crystal	case	method	remark	E_f(W_Ti) with respect to solid W and Ti [eV]
W substituting for one Ti atom at a depth of 4.7 Å in Si-terminated C54 TiSi2(111)	lattice parameters a < b < c	BEEF-vdW on rescaled rev-vdW-DF2 geometries	the same calculation in rev-vdW-DF2 missed its lab check on pure metals; the clean surface is partly reconstructed	0.73